trigonal GaSnIO₆ (space group P312) was studied in sX-LDA, where its computed band gap equals 1.68 eV.
Within DFT (LDA), HfSSe (space group P3m1) (at 0.5 GPa) is found to have a volume of 21.6 Å^3/atom.
cubic iron monosilicide (FeSi) (space group Pm-3m) (+1% biaxial strain in the (110) plane) was studied in TPSS, where its E_strain equals 2.747 meV atom⁻¹ and its avg. in-plane stress (+ = tension) equals 4.253 GPa.
K2WO2F4 (space group C2/m) was studied in optB88-vdW, where its volume equals 15.2 Å^3/atom.
Within DFT (r2SCAN), Cs2Cd3Zr2S8 (space group P-1) is found to have a mass density of 3.856 g cm⁻³, a mean nearest-neighbor separation of 2.598 Å, a lattice parameter along the a axis of 6.905 Å, a b-axis lattice constant of 8.485 Å, a lattice parameter c of 8.487 Å and an average distance from the Cd site to the atoms in its nearest-neighbour shell of 2.560 Å.
Within DFT-PBEsol, orthorhombic LaYPtZn (space group Amm2) is found to have a room-temperature resistivity of 59.8 μΩ·cm.
Within DFT (r2SCAN), hexagonal Ca₂Zn₂SiAs (space group P-6m2) is found to have an elastic stiffness c33 of 69.67 GPa, an elastic stiffness c44 of 27.63 GPa, a Drude ħω_p (rms average over x, y and z) of 3.199 eV, an ab-plane unscreened plasma frequency of 3.631 eV, a bare c-axis plasma frequency ωp,c of 2.078 eV and a mean ρ0 × λ over crystal directions of 20.26 10⁻¹⁶ Ω m².
trigonal Al₂NP (space group P3m1) (at 3 GPa) was studied in DFT (r2SCAN), where its lowest Γ-point phonon frequency excluding acoustic modes (imaginary reported as negative) equals 68.98 cm⁻¹.
Within PBEsol+DMFT, cubic Ba₂RuZnO₆ (space group Fm-3m) (+2% uniaxial strain along [111]) (remark: not the ground state) is found to have a computed band gap of 0.00 eV.
rhombohedral Cs₂K₂ZnAs₂ (space group R-3m) was studied in hybrid DFT (HSE06), where its volume equals 41.8 Å^3/atom.
hexagonal Zr₂AlC (space group P6₃/mmc) (on the lattice of Ti2AlC) was studied in SCAN, where its DOS within ~0.2 eV of EF equals 0.611 states/eV per atom.
Within DFT-PBEsol, Ba2SrSeO6 (space group Fm-3m) is found to have a lowest Γ-point phonon frequency excluding acoustic modes (imaginary reported as negative) of 29.04 cm⁻¹, a direction-averaged optical dielectric constant of 4.183, a direction-averaged n(0) of 2.045 and a birefringence (ne − no) of 0.000.
Within DFT (r2SCAN), monoclinic Sr₂Ca₂MgCdAs₂Sb₂ (space group Cm) is found to have a directionally averaged hole effective mass (harmonic mean) of 0.403 m_e, a max. Γ phonon freq. (computed cell) of 266.5 cm⁻¹ and an E_mix (ref. SrCaMgAsSb and SrCaCdAsSb, both Cmc21) of 0.143 meV atom⁻¹.
tetragonal Zr₄C₃N (space group P4/mmm) was studied in DFT-PBEsol (remark: doubtful: two programs disagree under PBEsol), where its elastic stiffness c11 equals 475.4 GPa and its elastic stiffness c33 equals 510.6 GPa.
tetragonal La₂O₂BrI (space group P4mm) was studied in r2SCAN+D3(BJ) (remark: without LO-TO splitting), where its maximum zone-center phonon frequency (no LO-TO splitting) equals 462 cm⁻¹.
CuSb2 (space group Pnnm) was studied in DFT (r2SCAN), where its lattice parameter along the a axis equals 5.279 Å, its b-axis lattice constant equals 6.495 Å, its lattice parameter c equals 4.047 Å, its mass density equals 7.349 g cm⁻³, its mean nearest-neighbor separation equals 2.630 Å and its avg. distance from Cu to its 6 NNs equals 2.651 Å.
In the lab, unstrained GaN (2H, P63mc) shows a static permittivity of 8.9. hexagonal gallium mononitride (-1% biaxial strain in the (10-10) plane) was studied in DFT-PBEsol, where its ε(0) equals 10.2.
Within hybrid DFT (HSE06), cubic LiPdP (space group F-43m) is found to have a DOS within ~0.2 eV of EF of 0.425 states/eV per atom and a Fermi-surface average of vF of 8.851 10⁵ m/s.
Within DFT (r2SCAN), hexagonal W₃Te₄ (space group P6₃/m) (-3% uniaxial strain along [1-100]) is found to have a lowest Γ-point phonon frequency excluding acoustic modes (imaginary reported as negative) of 43.61 cm⁻¹.
tetragonal ScAlN₂ (space group P-4m2) (at 4 GPa) was studied in PET-MAD-S 1.6 (machine-learned potential), where its volume equals 12.1 Å^3/atom.
tetragonal CoPtSi₄ (space group P4/mmm) was studied in HSEsol, where its computed band gap equals 0.00 eV.
Within DFT-PBEsol, monoclinic AgHg₂ScSe₃S (space group Cm) is found to have a volume of 26.8 Å^3/atom.
Within DFT (LDA), tetragonal BaCa₃Te₄ (space group P4/mmm) is found to have an electron effective mass m* of 0.32 m_e.
Within DFT (r2SCAN), trigonal GaAlBP₃ (space group P3m1) is found to have a ΔEf of -0.34 eV/atom.